Calculated properties

Si dangling bond backed by two O and one Si near the SiO₂/Si(001) interface (model 2), 0.9 Å into the amorphous SiO2 from interface 1, total charge 0, reaction: Si• + HCl → Si-Cl + H / HISS (remark: one path at one site in one model; not checked against measurements) / ΔE = E_final − E_initial: 0.16 eV
amorphous indium gallium zinc oxide with an atomic ratio of In:Ga:Zn = 1:2:1, O atom (bonded to 3 In and 1 Ga; to 2 In and 1 Ga without the defect; 2.74 Å from the defect) at an O vacancy holding one H (charge -1; as H on metal; the missing O was bonded to 2 In and 1 Ga; nearest metals Ga at 1.6 Å, In at 1.9 Å, In at 2.3 Å, In at 3.2 Å and Zn at 3.3 Å) / HSE06 on r2SCAN geometries (remark: such values missed their lab check; a learned potential made the glass; metals trap two of the electrons, and in HSE06 such forms are almost never as stable as charge +1) / NQCC C_Q for ¹⁷O: 2.55 MHz
α-AlF₃ (112̄0) surface, reaction Al(CH3)3* → Al vacancy + Al(CH3)3(g) at a top Al atom (originally bonded to 5 F), in-plane supercell area: 1.39 nm2 / r2SCAN+rVV10 (remark: not checked against measurements; a state may be metastable; includes a rearrangement of the surface) / etch product desorption energy: 2.24 eV
beta-Si₃N₄ (#176), N vacancy, 3-fold Si-coordinated N site, mean distance 1.74 Å, total magnetic moment 0 μB for q = -1 and 1 μB for q = -2, metastable configuration for q = -2 / HSE06 hybrid DFT (remark: such values missed their lab check) / E(q = -1, Req of q = -2) − E(q = -1, Req of q = -1): 0.87 eV / mean number of phonons emitted (Huang–Rhys factor) on relaxing in charge state -1 from the charge -2 geometry: 13 / 1D effective phonon energy ħΩ, charge -1, -1/-2 CCD: 59 meV / E(q = -2, Req of q = -1) − E(q = -2, Req of q = -2): 0.77 eV / mean number of phonons emitted (Huang–Rhys factor) on relaxing in charge state -2 from the charge -1 geometry: 12 / 1D effective phonon energy ħΩ, charge -2, -1/-2 CCD: 56 meV
a-Al₂O₃ (7.2 OH/nm²), reaction MoOCl4 → MoOCl3* + Cl*, 1.11 nm² periodic slab model / r2SCAN+rVV10 (remark: not checked against measurements; one patch of a glass that a learned potential made; the slab has a lower form) / ΔEr for forming the adsorbed products from the non-interacting reactants: -1.38 eV
Cl/Si(001)-(2×1) surface, reaction AsH3(g) + Cl* → AsH2* + HCl(g) (exchange with a surface group; the two bonds swap partners) at a surface Ge atom next to Si, computational cell spanning 2.36 nm^2 / HSE06-D3(BJ)//r2SCAN+rVV10 with a CCSD(T) cluster correction (remark: not checked against measurements) / E(pre-reaction complex) − E(surface) − E(gas-phase reactant): -0.18 eV / energy of the separated products relative to the separated reactants: -0.12 eV / ΔE_rxn from separated reactants to products still adsorbed on the surface: 0.07 eV
single Cu atom adsorbed on the W(110) surface at a biaxial tensile strain of 1.5% / RPBE (remark: not checked against measurements) / hopping diffusion barrier E_hop along the lowest-barrier direction: 0.267 eV
pair of neutral Hf and Bi atoms in vacuum, head-on approach along the lowest potential curve found, at the stated c.m. energy / scalar-relativistic MP2 (remark: not checked against measurements; lacks spin-orbit coupling, which matters here) / turning-point distance for a collision energy of 1 eV: 2.081 Å / turning-point distance for a collision energy of 3 eV: 2.000 Å / turning-point distance for a collision energy of 10 eV: 1.826 Å / turning-point distance for a collision energy of 30 eV: 1.589 Å / turning-point distance for a collision energy of 100 eV: 1.294 Å
AsH3 adsorbed on bare Rh(111), coverage 1.01 per nm², intact / rev-vdW-DF2 (remark: the same calculation in r2SCAN+rVV10 missed its lab check; at best metastable, as a reacted form is lower in r2SCAN+rVV10) / adsorption energy (negative if bound): -1.29 eV
aqueous cleavage of the Hf-O bond of Hf(OH)3-OTi(OH)3 (a cluster model of doped or mixed HfO2) by F⁻, 3 additional explicit waters, etchant concentration 1 mol L⁻¹, via initial coordination of the entering ligand to the metal, not the lowest route located / LC-ωPBE-D3(BJ)/SMD//B3LYP-D4 (remark: this method missed its lab check; the metal has fewer neighbors than in many solids, so may react far more easily than its film; the metal may hold too few waters; ωB97M-V's barriers on metals are below measured ones; forms with a further bridge, which can be much lower, were left out) / ΔG‡(25 °C, largest rise from reactants or any earlier minimum): 64.1 kJ mol⁻¹
bare Ru(0001), reaction [C6H17N2Si]* + RuCpEt(CO)2 → [C6H17N2Si]Ru(C5H5)Et(CO)* + CO (RuCpEt(CO)2 = dicarbonyl(cyclopentadienyl)(ethyl)ruthenium) at a full inhibitor layer of bis(dimethylamino)dimethylsilane (bound by SiMe2(NMe2)2 → SiC6H17N2* + ½ H2; 1.9 per nm²), 1.57 nm² cell / r2SCAN+rVV10 (remark: not checked against measurements; an unconfirmed saddle) / transition-state level, with the zero of energy at the separated reactants: 1.74 eV / Ea from the adsorbed state: 2.39 eV
tetragonal HfO₂, substitutional B impurity at the Hf site, chemical potentials referenced to the elemental phases / HSE06 hybrid DFT (remark: a hybrid suits this metal reservoir poorly; not checked against measurements) / formation energy with the Fermi level at midgap: 5.39 eV / stable charge state q at midgap EF: -1 e / E_form at the VBM (q = -1): 8.54 eV